First-principles data

Crystal & Case & Theory & Remark & Energy of the adsorbed products relative to the separated reactants [eV] \\
\hline
Ru(C6H6)(chd)-exposed amorphous HfO2 (6.7 OH·nm⁻²) carrying O-Ru(C6H6)(chd·H)* from reaction with O-H* & reaction Ru(C6H6)(chd·H)* + H2 → RuH(C6H6)(chd·H)* + H* (with that H on an atom that held the fragment), 1.19 nm² periodic slab model & optB88-vdW//r2SCAN+rVV10 & not checked against measurements; one patch of a glass that a learned potential made & 0.62 \\